Computed values

Mg5Au4Ge (C2/m), (510) surface / r2SCAN / surface energy σ: 0.82 J m⁻²
Ba2AsS3I (Pnma), Ba vacancy / r²SCAN+rVV10, against HSE06's band edges / donor transition level below the conduction band minimum: 2.70 eV / acceptor level position above Ev: 0.71 eV / depth ΔE of the deepest defect level from the closer of Ec and Ev: 1.00 eV
orthorhombic La3GaTe2 (Fddd) / r²SCAN+rVV10 / formation enthalpy: -1.45 eV per atom
orthorhombic Ti2Ge3Si(112) slab (Pmma) / r2SCAN / surface energy σ: 1.33 J m⁻²
monoclinic Zn16Ti7SiO32 (C2/m) / r²SCANh / formation enthalpy: -2.35 eV per atom
orthorhombic Cs2CdSe2 (Ibam) / rev-vdW-DF2 / mean atomic volume: 38.2 Å³ per atom
NbRe (Cmmm), (110) surface / r2SCAN / surface energy σ: 3.14 J m⁻²
orthorhombic Mg2TaN3 (Cmc21) / r2SCAN / formation enthalpy: -1.27 eV per atom